orthorhombic BaRh3Ge2 [Imma, #74], neutral Rh vacancy (site 1 of 2), 36-atom cell by r²SCAN → density of states within about 0.4 eV of the Fermi level 0.371 states/eV per atom